[r2SCAN meta-GGA] Cu4O3 (space group I-43d, No. 220): E_f = -0.45 eV atom⁻¹
[r²SCAN+rVV10] Ru2AgP3 (space group P2_1/m, No. 11) (remark: the magnetic order is undecided): maximum atomic magnetic moment μ_max = 0.64 μ_B, saturation magnetization = 0.00 T, unsigned degree of spin polarisation at E_F = 0.00 %, energy change from FM to the most stable non-FM ordering = -1 meV per magnetic atom
[r2SCAN meta-GGA] MnRu (space group Pmma, No. 51), NSP calculation: E_f = 0.25 eV atom⁻¹
[r²SCAN+U] La3TiO6 (space group P-1, No. 2) (remark: the magnetic order is undecided): maximum atomic magnetic moment μ_max = 0.72 μ_B, saturation magnetization = 0.07 T, energy change from FM to the most stable non-FM ordering = 0.0 meV per magnetic atom
[r²SCAN+rVV10] Ag2ZnSb (space group P-3m1, No. 164): atomic volume = 19.8 Å³ per atom
[DFT (PBEsol)] MnP-type PtGe (space group Pnma, No. 62): bulk modulus K = 168 GPa
[r2SCAN meta-GGA] Zr3Be4B4 (space group I4/mmm, No. 139): shear modulus = 152 GPa, elastic modulus = 353 GPa
[r2SCAN meta-GGA] Hf3FeCo2N (space group F-43m): E_f = -0.73 eV atom⁻¹
[r²SCAN+U] SrGe2VO6 (space group C2): mass density = 4.75 g/cc, E_hull (compound itself excluded from the hull) = 227 meV atom⁻¹
[r²SCANh] Zn4AsSe2I (space group I-42m, No. 121): calculated smallest direct gap = 2.07 eV, calculated band gap including spin-orbit coupling = 1.91 eV, mass density = 5.22 g/cc, E_hull (compound itself excluded from the hull) = 22 meV atom⁻¹
[r²SCAN+rVV10] FeGeS2 (space group P21/m): atomic volume = 21.0 Å³ per atom
[r2SCAN meta-GGA] Sr7Ta4V2O21 (space group P1, No. 1): maximum atomic magnetic moment μ_max = 1.40 μ_B, saturation magnetization = 0.00 T, energy change from FM to the most stable non-FM ordering = -28 meV per magnetic atom